First-principles data

Hf$_{3}$Fe$_{4}$Ge$_{4}$ (Immm, orthorhombic) by r2SCAN meta-GGA → DOS at the Fermi level 0.41 per eV per atom
SrAg$_{2}$ZrF$_{8}$ (Pmmm, orthorhombic) by r2SCAN meta-GGA → volume 14.6 Å3/atom
Ir$_{5}$Sn$_{7}$ (I4mm, tetragonal) by r2SCAN meta-GGA → d$_{NN}$(Ir–Sn) 2.60 Å
Rh$_{2}$Pd$_{4}$Pt$_{5}$ (C2/m, monoclinic) by r2SCAN meta-GGA → shear modulus 79.7 GPa, Young's modulus 214 GPa, lateral contraction ratio ν 0.34, crystal density 16.2 g/cm^3, bulk modulus of elasticity 224 GPa, A^U 1.0